Calculated properties

* gaseous SiCl(NH2)3: ωB97X-D3(BJ) permanent electric dipole moment (μ) 2.49 D
* the gas-phase oxidative addition Ni(CO)3 + CH4 → NiH(CH3)(CO)3: CCSD(T)//ωB97X-D3(BJ) (remark: the same calculation in ωB97M-V missed its lab check on activation energies; a large T1 diagnostic; a far lower saddle may exist; its basis overbinds saddles with such heavy atoms, so the barrier is probably too low) Δ‡H at 298 K (singlet PES, referenced to separated reactants) 197.9 kJ mol⁻¹